gas-phase dissociative electron attachment e⁻ + Mo(NtBu)(NMe2) → Mo(NtBu) + NMe2⁻ / B2GP-PLYP-D3(BJ)//ωB97X-D3(BJ) (remark: not checked against measurements; a ground state's spin is unsure; spin-contaminated) / thermodynamic energy threshold E_thr at 0 K: 3.21 eV
Cl on O's site in amorphous In-Zn oxide (In:Zn = 1:1), at an O site originally bonded to In at 2.10 Å, In at 2.14 Å, In at 2.17 Å, In at 2.18 Å, Fermi level at the conduction band minimum, against ½Cl2 and ½O2 / HSE06 (relaxed in HSE06) (remark: a learned potential made the glass; not checked against measurements; one site in one model) / E_f (q = +1): 1.75 eV
amorphous In-Ga-Zn oxide (In:Ga:Zn = 2:3:1), Zn atom (neighbours O at 1.93, 1.93, 2.03 and 2.10 Å; nearest metal Ga at 2.74 Å; 2.23 Å from the defect) at an O vacancy (charge +1; the missing O was bonded to 2 In, 1 Ga and 1 Zn; nearest metals In at 1.9 Å, Zn at 2.2 Å, In at 2.4 Å, Ga at 2.6 Å and Ga at 3.7 Å) / LAK on r²SCAN geometries (remark: a learned potential made the glass; it may ionize in a larger cell; this form is never the stable one in HSE06) / integrated s spin density within the atom's PAW sphere: 0.004 electrons / l = 1 projected spin population in the atom's PAW augmentation sphere: 0.003 electrons / d spin density integrated over the atom's PAW sphere: 0.009 electrons
bare W(110) surface, H2O adsorbed on a full inhibitor layer of hexafluoroacetylacetone (enol) (bound by Hhfac → C5HO2F6* + ½ H2; 2.0 per nm²), 1.48 nm² cell / rev-vdW-DF2//r²SCAN+rVV10 (remark: r2SCAN+rVV10 missed its lab check on layers' densities and losses) / E_ads of the molecule (negative = bound): -1.00 eV
a-Si:H (10% H, H12Si108 cell), reaction Si-Si + H2O → Si-OH + H-Si of one molecule with one Si-Si bond, at one 2.35 Å bond picked as typical, with the attacked Si bonded to 4 Si, and the leaving Si to 4 Si at angles of 98°, 100° and 102° to the bond / PBE0-D3(BJ) on r²SCAN+rVV10 geometries (remark: a learned potential made the glass) / calculated Eg (Γ point, unreacted cell without the molecule): 2.23 eV / calculated band gap Eg of the simulation cell (Γ point, pre-reactive complex): 2.13 eV / calculated Eg(Γ) of the product cell: 2.28 eV
pristine Ir(111), C atom (in C3H9Si; bonded to 3 H and Si; one of 3 alike) of reacted SiMe3Cl (split into C3H9Si (on Ir) and Cl (on Ir)), coverage 0.98 per nm² / r²SCAN ΔSCF on r²SCAN+rVV10 geometries (remark: not checked against measurements; other products may be lower) / C 1s core-level shift (CLS) referenced to C with 3 H and one Si as neighbors in the free chlorotrimethylsilane molecule, with the adsorbate-free substrate's work function added: -1.71 eV / initial-state part of the C 1s shift (relative to C bonded to 3 H and Si in gaseous SiMe3Cl, after adding the adsorbate-free surface's work function): 0.42 eV / final-state (screening) part of the C 1s shift (relative to C bonded to 3 H and Si in gaseous SiMe3Cl, after adding the adsorbate-free surface's work function): -2.13 eV
Cl substituting for Si at the coincidence interface of tetragonal MoSi2(110) with β-Si3N4(0001), substituting on the most open Si site, one solute atom per 0.53 nm², matched at 3:1 surface cells, rotated by 29.9°, Si3N4 strained by 3.1% and 2.8% / r²SCAN (remark: not checked against measurements; an idealized interface, with no sites tried inside the Si3N4) / solute binding energy relative to a substitutional site in bulk MoSi2, negative if bound: -2.87 eV
4H-SiC in P63mc, V on Si's site, 4H polytype, quasi-cubic (k) Si site, charge +1, no free-carrier scattering, 1e20 defects/cm³ / PBEsol (partly with r²SCAN force constants) + T-matrix and Boltzmann transport (remark: the same calculation in r2SCAN missed its lab check on dopants that give free carriers; the defect's scattering is probably a little low; from a small supercell, whose images affect the defect strongly) / in-plane (⊥ c) lattice thermal conductivity at room temperature: 246 W/mK / κph(300 K) along c: 212 W/mK
V_O with added N near the a-Al2O3/a-InGa3Zn2O8 interface, 4.9 Å into the amorphous InGa3Zn2O8 from interface 1 / HSE06 (remark: one site in one model; a lower structure may be missing; includes a wider rearrangement of the stack; not checked against measurements) / ΔE_pass relative to N2 molecules, EF at mid-gap of a-InGa3Zn2O8 (negative = exothermic): 2.38 eV / reaction energy for passivating the defect with NH3 and liberating 3/2 H2, Fermi level at the middle of the amorphous InGa3Zn2O8 band gap (exothermic negative): 3.49 eV
cubic GaAs, Sb_Ga center, neutral / HSE06 (remark: rough, as its electronic state depends on the k-points; the force constants are rough) / on-site spring constant k_min of antimony in the most compliant direction: 8.5 eV/Å² / on-site IFC of Sb (intermediate axis): 8.8 eV/Å² / maximum principal value of the onsite force-constant tensor Φii of the antimony atom: 8.8 eV/Å²
beta-Si3N4, C_N–O_i center, in its lowest form at each charge / HSE06 (remark: its two charges lie on unlike sites or axes; not checked against measurements) / donor level (+/0) above Ev: 1.26 eV / pressure coefficient of ε(+1/0) − EV: -49 meV/GPa / linear pressure coefficient of E_CBM − ε(+1/0): 63 meV/GPa
single Sb atom on freestanding 1T-HfS2 monolayer with one S vacancy in the top S layer / HSE06+rVV10 on r²SCAN+rVV10 geometries (remark: not checked against measurements; may not be converged) / ΔE‡ for downward passage through the sheet, relative to the landing site on the upper face: 4.75 eV / Eb(bottom→top) through the sheet, referenced to the landing site: 1.77 eV
the reaction Ru(Cp)* → Ru* + (Cp)* on Ru(10-15) / optB88-vdW//rev-vdW-DF2 (remark: the same calculation in rev-vdW-DF2 missed its lab check) / barrier height from the adsorbed reactant to the transition state: 1.05 eV
MoH2 on Si-terminated Mo5Si3(110) / RPBE//rev-vdW-DF2 (remark: the same calculation in rev-vdW-DF2 missed its lab check) / formation energy relative to Mo(s) and H2(g): 0.61 eV
amorphous In-Zn-O with In:Zn = 1:3, O atom (neighbours Zn at 1.95 Å (which has 4 O), Zn at 2.00 Å (4 O), Zn at 2.03 Å (4 O), Zn at 2.10 Å (4 O)), defect-free, quenched sample 4, 1 eV broadening, energy scale calibrated to ZnO's measured peak / r²SCAN with half a core hole (remark: not checked against measurements; a learned potential made the glass) / X-ray absorption cross-section σ at O K-edge peak 1 of 2: 1.47 Mb / O K-edge XAS intensity at the top of peak 2 of 2 (as a cross section): 0.79 Mb
CoSi2 in Fm-3m, no. 225, V_Co center / PBEsol + transition-state theory with r²SCAN vibrations (remark: the same calculation in r2SCAN missed its lab check on diffusion in compounds; the vibrations may not be converged with the k-points; an unusually small prefactor, for which the harmonic approximation is untested) / base-10 logarithm of the defect diffusivity in cm²/s at 300 °C: -25.0
hydroxylated monoclinic ZrO2(-111) with 4.5 bridging OH nm⁻², reaction O-H* + Hf(MeCp)2Me(OMe) → O-Hf(MeCp)2(OMe)* + CH4 (Hf(MeCp)2Me(OMe) = methoxo(methyl)bis(methylcyclopentadienyl)hafnium), 1.33 nm² cell, gas at 10 Pa / transition-state theory on optB88-vdW//r²SCAN+rVV10 (remark: r2SCAN+rVV10 missed its lab check on sticking probabilities; includes a rearrangement of the surface; other bonds change too; with estimated vibrations) / log10(k/s⁻¹) from the adsorbed state at 250 °C: 8.3
H/Si(110) (1 H on each first-layer Si), reaction Si-H* + SiH3Cl → Si-SiH2Cl* + H2, 1.25 nm² cell, gas at 10 Pa / transition-state theory on r²SCAN+rVV10 (remark: this method missed its lab check on sticking probabilities; with estimated vibrations) / log10 of the site-normalized net reaction rate in s⁻¹ at 150 °C, with competing channels neglected: -22.1 / log10 of the site-normalized net reaction rate in s⁻¹ at 250 °C, with competing channels neglected: -17.7 / log10 of the site-normalized net reaction rate in s⁻¹ at 350 °C, with competing channels neglected: -14.6 / log10 of the site-normalized net reaction rate in s⁻¹ at 450 °C, with competing channels neglected: -12.4
gas-phase ion-pair formation e⁻ + GeMe3(CH2tBu) → GeMe2(CH2tBu)⁺ + CH3⁻ + e⁻ / B2GP-PLYP-D3(BJ)//ωB97X-D3(BJ) (remark: not checked against measurements) / thermodynamic energy threshold E_thr at 0 K: 9.39 eV
alpha-quartz SiO2, P_Si center, charge 0, spin 1/2, about C2 symmetry, nucleus: O with 2 Si at 1.61 to 1.62 Å, 4.09 Å from the atom with the most spin, mean of 2 alike / r²SCAN on HSE06 geometries (remark: this charge is never the stable one; in a test radical the isotropic part was over 25% off the all-electron value) / isotropic hyperfine parameter a for ¹⁷O: -6.03 MHz / uniaxial hyperfine constant b of the oxygen-17 nucleus (A∥ = a + 2b): -1.95 MHz
InP (F-43m) at 6.25% Mg occupancy of the In site (1.2×10²¹ Mg atoms per cm³), periodic array of neutral dopants, at the undoped r2SCAN+rVV10 lattice, no spin-orbit coupling / TASK on r²SCAN geometries (remark: not checked against measurements) / number of free holes per dopant atom: 1
wurtzite Al0.67Sc0.33N(0001) film sandwiched between two Pt(111) electrodes under short-circuit boundary conditions, 8 cation planes thick, ordered alloy with zigzag chains of the rarer cation, fcc Pt strained to fit the film, single domain, with 1 N added for each outermost cation at its top interface / PBEsol with a finer k-mesh on r²SCAN+rVV10 geometries (remark: not checked against measurements; an interface reacted) / Eup − E_down per unit area: -1.25 J m⁻²
rutile TiO2, (100) film strained 50% of the way to the lattice of WO2, space group Pnnm / r²SCAN+rVV10 (remark: not checked against measurements; its symmetry isn't settled) / calculated energy gap: 2.34 eV
interstitial H in amorphous In-Zn oxide (In:Zn = 1:5), mean over samples / r²SCAN + transition-state theory (remark: a learned potential made the glass; the activation energy is too high, to judge by measurements) / log₁₀ D_eff (cm² s⁻¹) at 100 °C, accounting for trapping in charge state -1, with the Fermi level at the conduction-band minimum: -16.2 / log₁₀ D_eff (cm² s⁻¹) at 200 °C, accounting for trapping in charge state -1, with the Fermi level at the conduction-band minimum: -13.1 / log₁₀ D_eff (cm² s⁻¹) at 300 °C, accounting for trapping in charge state -1, with the Fermi level at the conduction-band minimum: -11.1 / log₁₀ D_eff (cm² s⁻¹) at 400 °C, accounting for trapping in charge state -1, with the Fermi level at the conduction-band minimum: -9.7
Mo(CH3NCH2)(N(CH3)2)* on Mo(110) / rev-vdW-DF2 (remark: this method missed its lab check) / E_f (vs. Mo(s), CH4(g), NH3(g), H2(g)): 1.69 eV
bilayer of a-HfO2 on top of a-In3GaZn2O8, Hf atom (bonded to 6 O at 1.99 to 2.25 Å; 2.4 Å from the defect's centre; 0.5 Å into the amorphous HfO2 from the interface) at an O vacancy (charge 0; 1.6 Å into the amorphous In3GaZn2O8 from the interface) in a stack / PBEsol ΔSCF on HSE06 geometries (remark: atoms' shifts narrowly missed their lab check; one small model of the interface; the frozen core made Hf's shifts 21% too large in test molecules) / ΔEB(Hf 4f) referenced to the average line position inside the a-HfO2 layer without the defect: 0.10 eV / initial-state component of the Hf 4f binding-energy shift, referenced to the average peak position inside the pristine a-HfO2: 0.40 eV / final-state contribution to the Hf 4f core-level shift relative to the mean line inside defect-free amorphous HfO2: -0.30 eV
dissociative (e,2e) ionization of gas-phase GaH(OH) to OH⁺ and neutral GaH / ωB97M-V//ωB97X-D3(BJ) (remark: not checked against measurements) / thermodynamic energy threshold E_thr at 0 K: 15.82 eV
IrO2 in P4_2/mnm, no. 136, rutile-type structure, in tension along [100], other stresses relaxed / r²SCAN (remark: run without spin, though a magnetic state lies lower at the highest stress) / Cauchy stress at 15% tensile strain: 24.7 GPa / Cauchy stress at 17.5% tensile strain: 30.4 GPa / Cauchy stress at 20% tensile strain: 36.5 GPa / Cauchy stress at 22.5% tensile strain: 42.1 GPa / Cauchy stress at 25% tensile strain: 47.4 GPa / Cauchy stress at 27.5% tensile strain: 51.3 GPa
rhombohedral perovskite LaAlO3, H_i center, in the lowest form on its migration path / HSE06 (remark: rough, as the host's stress is far from linear; a rival form or path lies close; not checked against measurements) / P_min (q = -1, EF at VBM), lowest principal value of the elastic dipole tensor Pij (P > 0 for expansion): -3.9 eV / middle of the three eigenvalues of the elastic dipole P, charge state q = -1, Fermi level pinned at the VBM, P > 0 for expansion: 12.8 eV / maximum principal elastic dipole, charge -1, EF − E_VBM = 0 (positive for expansion): 14.8 eV
reaction HF* → F* + H* on N-terminated ε-TaN(10-11) / RPBE//rev-vdW-DF2 (remark: no saddle, as the path falls straight to the products; a reactant or product has no intact minimum) / maximum energy along the proposed reaction path, relative to the gas-phase reactant: -0.40 eV
HfZrO4 in P2_1, no. 4, N_i center, an ordered alloy / r²SCAN (remark: the spin is unsure; a lower state may be missing) / number of unpaired electrons (q = +3): 0.0 / number of unpaired electrons (q = +1): 0.0 / number of unpaired electrons (q = 0): 1 / number of unpaired electrons (q = -1): 0.0 / number of unpaired electrons (q = -3): 0.0 / N site-projected magnetic moment inside the PAW augmentation sphere, defect charge 0: 0.49 Bohr magnetons
gas-phase ion-pair formation e⁻ + GaMe2(vinyl) → GaMe2⁺ + C2H3⁻ + e⁻ / r²SCAN-D4//ωB97X-D3(BJ) (remark: not checked against measurements) / thermodynamic energy threshold E_thr at 0 K: 8.89 eV